compound & space group & system & theory & remark & Q (V_Ti mechanism, equilibrium, Ti-rich, from the most stable site) [eV] & equilibrium activation energy for diffusion by the Ti vacancy mechanism, relative to its most stable site (Si-rich limit) [eV] \\
\hline
Ti5Si3 & P6_3/mcm, #193 & Rh impurity, chemical-potential range limited by precipitation of the pure elements or by vacancies forming spontaneously, without other compounds as competing phases & DFT (r2SCAN) & this method missed its lab check & 6.41 & 4.14 \\